According to WC, FeCo2Ni [P-6m2] has a density of states N(E) averaged over approximately EF ± 0.2 eV of 1.086 states/eV per atom, a Fermi velocity averaged over the Fermi surface of 2.600 10⁵ m/s, a spin polarisation near the Fermi level of -59.81 % and a largest local magnetic moment (spin contribution) of 2.281 Bohr magnetons.
At the PBEsol+SOC level, Cu3Au-type Pt3Sn shows a density of states N(E) averaged over approximately EF ± 0.2 eV of 0.289 states/eV per atom and a Fermi velocity averaged over the Fermi surface of 2.575 10⁵ m/s.
At the LAK level, ordered WS1.25Se0.75 [Cm] (Cm ordering, 55% unlike pairs) (remark: doubtful: it includes the strain energy of another functional's geometry) shows an energy measured from that of the Cm ordering with an unlike-pair fraction of 45% of -4.445 meV per atom.
According to PBEsol, CsCl-type LiAg [Pm-3m] has a density of states N(E) averaged over approximately EF ± 0.2 eV of 0.293 states/eV per atom, a Voigt–Reuss–Hill shear modulus of 14.93 GPa, a Hill-averaged Young's modulus of 40.73 GPa, an elastic stiffness coefficient c11 of 54.28 GPa, an elastic stiffness coefficient c12 of 47.68 GPa and an elastic stiffness coefficient c44 of 35.50 GPa.
According to PET-OMat-S (machine-learned potential), Cd3ZnS2Se2 [R3m] (-1.5% equibiaxial strain in (11-20)) has a strain energy of 3.130 meV per atom and a mean in-plane stress (negative in compression) of -1.276 GPa.
At the PET-MAD-S 1.6 (machine-learned potential) level, GaN shows a ΔEf of -0.68 eV/atom. In experiments on it, the formation enthalpy is -37.7 kcal/mol (N2 equilibrium pressure).
According to SevenNet-l3i5 (machine-learned potential), PbSn2Se3 [P-3m1] (-4.5% [0001] uniaxial strain) has a lowest zone-center optical phonon frequency (negative if imaginary) of -31.20 cm^-1.
At the RPBE level, Pt3Ag [Pm-3m] shows a Fermi velocity averaged over the Fermi surface of 4.414 10⁵ m/s.
According to PBEsol, a two-dimensional crystal of PbSn3O4 (remark: doubtful) has an EA of 2.15 eV.
At the LDA level, CdVBi2 [R-3m] shows a density of states N(E) averaged over approximately EF ± 0.2 eV of 0.698 states/eV per atom and a Fermi velocity averaged over the Fermi surface of 3.424 10⁵ m/s.
At the PBEsol level, Zr3Nb2C5 [I4/mmm] (pressurized to 10 GPa) shows a theoretical band gap of 0.00 eV.
According to SevenNet-0 (machine-learned potential), MnFePtCo9 [P3m1] (-1% equibiaxial strain in (0001)) has a volume of 11.2 A^3/atom.
According to PBE, MoReCo2P2 [Pmn21] has a volume of 12.0 A^3/atom.
At the PBE level, CoCu2 [I4/mmm] shows a volume of 11.6 A^3/atom.
At the r2SCAN level, Li2SrSnS4 [I-42m] (+2.4% [100] uniaxial strain) (remark: without LO-TO splitting) shows a highest Γ-point phonon frequency of 366 cm^-1.
At the PW91 level, rock-salt ZrAs (+1.5% equibiaxial strain in (001)) shows a density of states N(E) averaged over approximately EF ± 0.2 eV of 0.541 states/eV per atom and a Fermi velocity averaged over the Fermi surface of 6.880 10⁵ m/s.